Simulation summary

optB86b-vdW on r²SCAN geometries predicts that Rh impurity in HfC [Fm3̄m, cubic] (rich limits set by the pure elements or spontaneous vacancies, ignoring other compounds) (remark: the same calculation in r2SCAN missed its lab check; this route is in doubt) has a Q (V_Hf mechanism, equilibrium, Hf-rich, from the most stable site) of 11.77 eV and an activation energy for Hf-vacancy-mediated diffusion at equilibrium under C-rich conditions, referenced to the most stable site of 10.04 eV.
PBEsol on r²SCAN geometries predicts that Zr impurity in HfN [Fm3̄m, cubic] (rich limits set by the pure elements or spontaneous vacancies, ignoring other compounds) (remark: the same calculation in r2SCAN missed its lab check) has a Q (V_Hf mechanism, equilibrium, Hf-rich, from the most stable site) of 6.80 eV and an activation energy for Hf-vacancy-mediated diffusion at equilibrium under N-rich conditions, referenced to the most stable site of 4.90 eV.